DFT results

HSE gives Nb3W3Mo2 in Cmm2 an enthalpy of formation of -0.05 eV atom⁻¹.
HSE gives CrCu$_3$ in Pm$\bar{3}$m (remark: not the ground state) a magnetic moment per atom of 1.15 μB/atom.
HSE predicts that Cs$_2$LuScSe$_4$ in R$\bar{3}$m has a bulk modulus B$_0$ of 39 GPa.
HSE gives AlBiO3 in C2/m (+1% biaxial strain in the (001) plane) a calculated minimum direct band gap of 4.116 eV and a median optical excitation energy of 7.819 eV.
HSE predicts that Ti$_3$RuZn$_2$ in P4/mmm has an average DOS within approximately ±0.2 eV of the Fermi level of 0.206 states/eV per atom.
r2SCAN-L predicts that CaMnO$_2$ in P4/mmm (remark: not the ground state) has an enthalpy of formation of -2.44 eV atom⁻¹.
MACE-MPA-0 (machine-learned potential) gives MnFe$_3$Ni$_8$ in Fmmm (+1.5% [001]/[010] shear strain) a strain energy of 1.051 meV/atom and a stress in shear of 2.000 GPa.
r²SCAN gives BaLaZnNbO$_6$ in P1 a volume of 13.3 Å³ per atom.